Computed values

When Cd5HgSe4Te2 in P3m1 (+4.5% uniaxial strain along [11-20]) is calculated with rev-vdW-DF2, the atomic volume is 32 Å3/atom.
We ran MACE-MPA-0 (machine-learned potential) on RbKAuAs in Amm2 and found that its formation energy from the elements is -0.5 eV/atom.
We ran PBEsol+DMFT on Ti2GaSb3 in P-4m2 and found that its calculated band gap Eg is 0.0 eV.
When cubic Cu4NbMg in F-43m is calculated with SCAN, the electronic DOS in a window of about ±0.2 eV centered on the Fermi energy is 0.690 states/eV per atom.
When tetragonal NiLaO2 in P4/mmm (-2.4% biaxial strain in the (001) plane, other dimensions held) is calculated with PBEsol+DMFT, the maximum dynamically screened moment of a d shell in the paramagnetic state is 0.655 Bohr magnetons, the largest instantaneous d-shell magnetic moment is 1.080 Bohr magnetons and the quasiparticle mass enhancement is 6.394.
We ran TASK on monoclinic PbSnAg2Br6 in Cm (+2% biaxial strain in the (001) plane, other dimensions held) and found that its calculated band gap Eg is 3.8 eV.
We ran r2SCAN on MoRuHg in I4mm and found that its electronic DOS in a window of about ±0.2 eV centered on the Fermi energy is 0.724 states/eV per atom and its avg. Fermi velocity vF is 4.170 10⁵ m/s.
We ran r2SCAN+D4 on hexagonal CdBaOSe in P63mc (+1.5% biaxial strain in the (0001) plane) and found that its lowest zone-center optical phonon frequency (negative if imaginary) is 43.49 cm⁻¹, its relative permittivity εr (electronic contribution, averaged over directions) is 4.984, its static refractive index n(0) averaged over directions is 2.232 and its Δn (ne − no) is -0.231.
When ZrMo2AlN4 in P3m1 (on the lattice of WMo2AlN4) is calculated with r2SCAN+SOC, the calculated band gap Eg is 0.0 eV.
When antiperovskite AlY3C is calculated with HSEsol, the atomic volume is 23 Å3/atom.
When Ba4N2HI in R-3m is calculated with MACE-MPA-0 (machine-learned potential) (remark: without LO-TO splitting), the highest optical phonon frequency at Γ is 585 cm⁻¹.
When CaInAlTe4 in P4/nbm is calculated with PBEsol (remark: doubtful), the relative permittivity εr (electronic contribution, averaged over directions) is 10.72, the average lattice thermal conductivity at 300 K is 1.426 W m-1 K-1, the phonon thermal conductivity perpendicular to the c-axis at 300 K is 1.128 W m-1 K-1, the c-axis component of the lattice thermal conductivity tensor at 300 K is 2.022 W m-1 K-1, the isotropic average of the lattice thermal conductivity tensor at 300 K in the absence of isotopic disorder is 1.437 W m-1 K-1 and the static refractive index n(0) averaged over directions is 3.275.
When orthorhombic NiMo in Pmma (+4.5% shear strain between [001] and [100]) is calculated with PBEsol, the calculated band gap Eg is 0.0 eV.
We ran PET-OMAD-S (machine-learned potential) on rhombohedral InZnCuBa in R3m and found that its lowest zone-center optical phonon frequency (negative if imaginary) is 58.01 cm⁻¹.
When α-Ti in P63/mmc (-1.2% biaxial strain in the (10-10) plane) is calculated with r2SCAN, the electronic DOS in a window of about ±0.2 eV centered on the Fermi energy is 0.939 states/eV per atom, the avg. Fermi velocity vF is 3.126 10⁵ m/s, the energy relative to the unstrained structure is 3.263 meV atom⁻¹ and the average of the two in-plane principal stresses (tension taken as positive) is -2.491 GPa.
We ran PBEsol on monoclinic Al3InSc2N6 in Pm and found that its hole effective mass (harmonic mean over directions) is 0.511 m₀, its GH is 151.5 GPa, its E_VRH is 370.6 GPa, its highest Γ-point phonon frequency of the simulation cell is 709.8 cm⁻¹, its Voigt-Reuss-Hill Poisson ratio ν_VRH is 0.223 and its longitudinal sound velocity vl (polycrystalline) is 9.105 km/s.